Calculated properties

According to optB88-vdW//rev-vdW-DF2, Mo((CH3)3CN)2(N(CH3)2) adsorbed on Mo(111) (remark: the same calculation in rev-vdW-DF2 missed its lab check) has a formation energy (against Mo(s), CH4(g), NH3(g) and H2(g)) of 3.11 eV.
According to r2SCAN, interstitial F in amorphous Ga2O3 (at a site where it rests at charge -1 as a fluoride ion, with F bonded to Ga at 2.00 Å, Ga at 2.14 Å, Fermi level at the conduction band minimum, against ½F2) (remark: a learned potential made the glass; not checked against measurements; one site in one model) has a formation energy (charge -1) of -3.98 eV.
At the RPBE//rev-vdW-DF2 level, Zr(CH2)(CH3) adsorbed on Si-terminated ZrSi2(021) (axes c < a < b) (remark: the same calculation in rev-vdW-DF2 missed its lab check) shows a formation energy (against Zr(s), CH4(g) and H2(g)) of 0.58 eV.
At the r²SCAN+rVV10 level, an S vacancy near the interface of amorphous SiO2 on monolayer MoS2 (1.5 Å into the monolayer MoS2 from interface 2, at a site bonded to 3 Mo, Fermi level at the VBM of monolayer MoS2, against orthorhombic S8) (remark: one site in one model; a nearby site is lower; the defect moves or rebonds away from this site; not converged with the cell's size; a broken-symmetry spin state; not checked against measurements) shows a formation energy (charge -1) of 4.41 eV.
At the r²SCAN+rVV10//rev-vdW-DF2 level, cyclo[C(CH2CH3)CH2CH2CH2CH2](ads) on NiSi2(111), Si-terminated (remark: the same calculation in rev-vdW-DF2 missed its lab check) shows a formation energy (against CH4(g) and H2(g)) of 4.70 eV.
At the r²SCAN+rVV10//rev-vdW-DF2 level, SiClI2 on the mixed silicon/titanium-terminated Ti5Si3 (0001) surface (remark: the same calculation in rev-vdW-DF2 missed its lab check; run without spin, with rev-vdW-DF2's change with spin added; the program warned about an electronic state; some starts fell apart, so it may be short-lived) shows a formation energy (against HCl(g), SiH4(g), HI(g) and H2(g)) of -5.52 eV.
At the rev-vdW-DF2 level, CH3C(CH)OH adsorbed on Al/Rh-terminated RhAl(110) (remark: this method missed its lab check) shows a formation energy (against CH4(g), H2O(g) and H2(g)) of 2.68 eV.
According to r²SCAN+rVV10//rev-vdW-DF2, CH3O adsorbed on Rh(111) (remark: the same calculation in rev-vdW-DF2 missed its lab check; the slab's lower magnetic state isn't used) has a formation energy (against CH4(g), H2O(g) and H2(g)) of 0.79 eV.
According to HSE06 (relaxed in HSE06), the O2 interstitial in amorphous In-Zn oxide with a cation ratio of In:Zn = 1:5 (at a site beside a void where it rests at charge 0 as a triplet O2 molecule, with O bonded to Zn at 2.27 Å, and O bonded to Zn at 2.34 Å, Zn at 2.50 Å, Fermi level at the conduction band minimum, against O2 gas) (remark: a learned potential made the glass; not checked against measurements, and a related check on crystals missed; without dispersion; one site in one model) has a formation energy (charge -1) of 0.33 eV and a formation energy (charge -2) of 0.06 eV.
At the optB88-vdW//rev-vdW-DF2 level, CHC adsorbed on Ir(111) precovered with 4.8 CH3C per nm² (1.03 nm² cell) (remark: the same calculation in rev-vdW-DF2 missed its lab check on clean surfaces) shows a formation energy (against CH4(g) and H2(g)) of 3.11 eV and a change in adsorption energy from the clean surface (positive if weaker) of 0.49 eV.
According to rev-vdW-DF2, CH2CH adsorbed on Ni-terminated δ-Ni2Si(100) (axes b < a < c) (remark: this method missed its lab check) has a formation energy (against CH4(g) and H2(g)) of 1.77 eV.
At the r²SCAN+rVV10//rev-vdW-DF2 level, Al(CH3CH(CH2)CH3)3I on Al/Sc-terminated Al3Sc(111) (remark: the same calculation in rev-vdW-DF2 missed its lab check; an adsorbate has partly split) shows a formation energy (against Al(s), CH4(g), HI(g) and H2(g)) of 5.61 eV.